First-principles data

Within r²SCAN, Ti-site Ga in amorphous TiSi (site average) (remark: a learned potential made the glass) is found to have a Bader charge of Ga of -0.17 e, a Bader volume of Ga of 16.3 Å³, a magnetic moment of Ga of 0 μB and a distance from Ga to its nearest atom of 2.54 Å.
Within r²SCAN+rVV10, a free-standing (011) film of 12 cation layers cut from polar orthorhombic (Pca21) ZrO2 (polar axis c, with 3 H2O taken up on each face and 1 × (H⁺ taken off on the positive face and H⁺ added on the negative face) per 38 Å² cell) (remark: not checked against measurements) is found to have a mean bond length of OH bound to 3 cations (at the polarization's positive face) of 2.28 Å and a mean Bader charge of OH bound to 3 cations (at the polarization's positive face) of -0.70 e.
Within optB88-vdW//rev-vdW-DF2, the reaction Rh(CH2CHCHCH2)(Cp)* → Rh(Cp)* + CH2CHCHCH2* on Rh(111) precovered with 7.6 CO per nm² (slab cell with a surface area of 1.57 nm²) (remark: the same calculation in rev-vdW-DF2 missed its lab check on clean surfaces' barriers; a lower path may have been missed; DFT didn't follow the whole path) is found to have an energy of the transition state relative to the gas-phase reactant of -1.50 eV.
gaseous AlH(OSiMe3) (name: hydrido(trimethylsiloxo)aluminium) was studied in G0W0@ωB97X-D3(BJ)//ωB97X-D3(BJ) (remark: not checked against measurements), where its binding energy of occupied level 1 (counted from the highest, with levels of like energy grouped) equals 7.9 eV, its binding energy of occupied level 2 (counted from the highest, with levels of like energy grouped) equals 10.6 eV, its binding energy of occupied level 3 (counted from the highest, with levels of like energy grouped) equals 11.8 eV, its binding energy of occupied level 4 (counted from the highest, with levels of like energy grouped) equals 12.5 eV, its binding energy of occupied level 5 (counted from the highest, with levels of like energy grouped) equals 12.5 eV and its binding energy of occupied level 6 (counted from the highest, with levels of like energy grouped) equals 12.8 eV.
Ag on Zn's site next to Si on Zn's site in wurtzite ZnO (P63mc) (charge +2, spin 1/2, about C1 symmetry, nucleus: Ag with 3 O at 2.06 to 2.13 Å, part of the defect and with the most spin) was studied in r²SCAN on HSE06 geometries, where its net spin on the atom (in its Voronoi cell) equals 0.345 electrons.
Cu on Hf's site in HfSiO4 (I41/amd) (charge -3, atom: O with 1 Si at 1.60 Å, 1 Hf at 2.11 Å and 1 Cu at 2.18 Å, 2.2 Å from the defect) was studied in r²SCAN ΔSCF (remark: such values missed their lab check), where its core-level O 1s binding-energy shift (relative to the perfect crystal) equals -1.80 eV, its initial-state part of the O 1s shift (relative to the perfect crystal) equals -1.72 eV and its final-state (screening) part of the O 1s shift (relative to the perfect crystal) equals -0.08 eV.
a 5-layer stack of MoSe2 in AbA BcB CaC AbA CaC stacking (stacking sequence read from the bottom up, capital letters denote anions) was studied in rev-vdW-DF2 with spin-orbit coupling (remark: not checked against measurements), where its conduction band minimum relative to the vacuum above (at 0.56 of the way from Γ to K) equals -4.338 eV, its share of the conduction band minimum on layer 1 from the bottom equals 26 %, its share of the conduction band minimum on layer 2 from the bottom equals 39 %, its share of the conduction band minimum on layer 3 from the bottom equals 24 %, its share of the conduction band minimum on layer 4 from the bottom equals 9 % and its share of the conduction band minimum on layer 5 from the bottom equals 3 %.
Within HSE, Mn on Al's site in rhombohedral LaAlO3 (R-3c) (net spin 4 μB at charge 0 and 5 μB at charge -1) is found to have a transition level above valence band (0/-1) of 3.53 eV and a transition level below conduction band (0/-1) of 1.93 eV.
Within harmonic transition-state theory on RPBE//rev-vdW-DF2, the elementary step MoOCl3* → MoCl3* + O* on NH-covered Mo(110) with 10.7 preadsorbed NH per nm² (slab cell with a surface area of 1.12 nm²) (remark: the layer rearranges into a higher form than its reference, and a lower one may exist; it may split as it lands; may be too fast, as any rise to the separated fragments isn't counted; further bonds break past the saddle) is found to have a log10 of the forward rate constant in s⁻¹ (200 °C) of 0.8, a log10 of the forward rate constant in s⁻¹ (300 °C) of 2.9 and a log10 of the forward rate constant in s⁻¹ (400 °C) of 4.3.
The reaction AlCl3(CH3CN)2* + 3 H* (on O) → Al vacancy holding 3 H + AlCl3(CH3CN)2(g) at a top Al atom (originally bonded to 3 O) on α-Al2O3 (0001), clean surface (1.37 nm² slab cell) was studied in rev-vdW-DF2//r²SCAN+rVV10 (remark: not checked against measurements; a state may be metastable; crowded by its periodic images), where its desorption energy of the etch product equals 2.81 eV.
A Co substitutional on Ti (Co_Ti) in rutile TiO2 (P4_2/mnm, tetragonal) (charge +2, spin 3/2, about Cs symmetry, nucleus: O with 3 Ti at 1.91 to 2.01 Å, 4.36 Å from the atom with the most spin, mean of 2 alike) was studied in r²SCAN on HSE06 geometries (remark: a lower, rearranged state exists), where its quadrupole coupling eQVzz/h of ¹⁷O equals 1.33 MHz and its net spin on the atom (in its Voronoi cell) equals 0.019 electrons.
interstitial H near the interface of pseudomorphic Al0.25Ga0.75As on GaAs(001) (0.1 Å into the GaAs from interface 1, bonded to 1 As + 1 Ga at charge +1, bonded to 1 Ga at charge -1) was studied in HISS (remark: one site in one model; the same calculation in HSE06 missed its lab check), where its transition level above valence band of GaAs (+1/-1) equals 1.02 eV.
Within LDA on r²SCAN+rVV10 geometries, a ferroelectric Pca2_1 Hf0.5Zr0.5O2(001) film sandwiched between Mo(110) electrodes under short-circuit conditions (thickness 8 cation planes, ordered alloy, bcc Mo electrodes strained onto the film, abrupt single-domain, P with respect to cubic fluorite, top interface with its first electrode layer replaced by Ta, P directed away from the top) (remark: the same calculation in HSE06 missed its lab check) is found to have an electron barrier (interface that the polarization points away from) of 1.04 eV, an electron barrier (interface that the polarization points toward) of 1.21 eV, a hole barrier (interface that the polarization points away from) of 2.95 eV and a hole barrier (interface that the polarization points toward) of 2.78 eV.
Interstitial Cl (Cl_i) in W2C (P-31m, trigonal) (Cl2 partial pressure of 1 bar, provided no compound precipitates) was studied in RPBE on rescaled r²SCAN geometries (remark: not checked against measurements), where its log10 of the solubility in Cl atoms per host atom (100 °C) equals -84.2, its log10 of the solubility in Cl atoms per host atom (400 °C) equals -49.2 and its log10 of the solubility in Cl atoms per host atom (800 °C) equals -32.9.
Within HSE06 on r²SCAN+rVV10 geometries, monolayer GaSe-type AlTe on a polar α-In2Se3-type In2S3 monolayer (1×1 over 1×1 cells, lattice matched by straining the polar layer, polar layer's dipole directed away from GaSe-type AlTe at its sixfold side) (remark: not checked against measurements) is found to have a calculated band gap of 0.16 eV.
gaseous Si(GeH3)(NMe2)3⁺ (doublet, cation of: tris(dimethylamino)(germyl)silane) was studied in ωB97X-D3(BJ), where its Si-Ge distance equals 2.524 Å, its Si-N distance (center to ligand) equals 1.686 Å, its smallest Ge-Si-N angle equals 101 degrees, its largest Ge-Si-N angle equals 102 degrees and its N-Si-N angle equals 116 degrees.
N adsorbed on Al/Rh-terminated RhAl(110) (1.3 N/nm², most stable site) was studied in rev-vdW-DF2 (remark: this method missed its lab check on pure metals), where its adsorption energy (N taken from gaseous NH3 minus 3/2 H2, negative if exothermic) equals 1.07 eV.
Within GGA-PBEsol, vacancy-compensated La-doped HfO2 in the antipolar Pbca structure, 6.25% La on cation sites, 1.56% V_O on O sites (film constrained in plane to the (111) net of the polar phase, biaxially strained by +1%, own lowest-energy orientation, alloy modeled by one Hf30La2O63 SQS) (remark: not checked against measurements) is found to have an energy relative to the polar Pca21 film of -9.6 meV per formula unit.
Within TASK on r²SCAN+rVV10 geometries, 2H-WSe2 (P63/mmc) with Sb on 6.25% of the Se sites (2.0×10²¹ cm⁻³) (bulk layered crystal, periodic array of neutral dopants, at the undoped r2SCAN+rVV10 lattice, no spin-orbit coupling) (remark: not checked against measurements) is found to have an energy of the conduction valley at 0.25 of the way from K to H relative to the band edge (undoped host) of 0.096 eV, a change on doping in the energy of the conduction valley at 0.25 of the way from K to H relative to the band edge of 0.069 eV and a depth of the valence valley at K below the valence band edge (undoped host) of 0.222 eV.
Within transition-state theory with Eckart tunneling on CCSD(T)//ωB97X-D3(BJ), the homogeneous gas-phase protolytic reaction between InHCl2 and H2 producing InH2Cl and HCl (remark: the same calculation in ωB97M-V missed its lab check on rates; its basis overbinds saddles with such heavy atoms, so the barrier is probably too low) is found to have a log10 of the rate constant in cm³ molecule⁻¹ s⁻¹ (100 °C, high-pressure limit) of -29.7, a log10 of the rate constant in cm³ molecule⁻¹ s⁻¹ (200 °C, high-pressure limit) of -25.9, a log10 of the rate constant in cm³ molecule⁻¹ s⁻¹ (300 °C, high-pressure limit) of -23.4 and a log10 of the rate constant in cm³ molecule⁻¹ s⁻¹ (400 °C, high-pressure limit) of -21.7.
Within GGA-PBEsol, the band of the antisymmetric Ga-N stretch of N bonded to two C and two Ga (mixed with the skeletal bend at N bonded to two C and two Ga; skeletal bend at Ga bonded to N and three O; one mode per cell) at the reacting site after the step SiMe3(NMe2) → SiMe3* + NMe2* on bare (010) facet of β-phase Ga2O3 (1.4 nm² per periodic cell) (remark: not checked against measurements; the product may have lower forms) is found to have an infrared intensity (per cell, field normal to the surface) of 3.2 km/mol.
An O atom (neighbours Ga at 1.84 Å (which has 4 O), Ga at 1.90 Å (5 O), Ga at 1.91 Å (3 O); 2.96 Å from the defect) at an O vacancy (charge 0; the missing O was bonded to 1 In and 2 Ga; nearest metals Ga at 1.3 Å, Ga at 1.7 Å, In at 2.5 Å, Ga at 3.1 Å and Ga at 3.4 Å) in amorphous indium gallium zinc oxide with an atomic ratio of In:Ga:Zn = 1:4:1 was studied in r²SCAN with half a core hole (remark: such values missed their lab check; a learned potential made the glass), where its shift of the onset of the O K-edge absorption (relative to the same atom without the defect) equals -0.61 eV and its shift of the centroid of the O K-edge absorption (relative to the same atom without the defect) equals -0.12 eV.
an intermediate of the gas-phase oxidative addition NiCl2 + N2H4 → Ni(NH2)2Cl2 (triplet, with both the old and the new bonds) was studied in PW6B95-D3(BJ)//ωB97X-D3(BJ) (remark: not checked against measurements), where its enthalpy at 298 K relative to the separated reactants equals -111.8 kJ/mol.
Within r²SCAN+rVV10, Ca-doped rocksalt AlN with 12.5% cation substitution and charge-compensating vacancies on 4.17% of the nitrogen sites (no applied stress, one SQS realization with cell contents Al42Ca6N46) (remark: this method missed its lab check) is found to have an energy relative to the wurtzite phase of 295.9 meV per formula unit.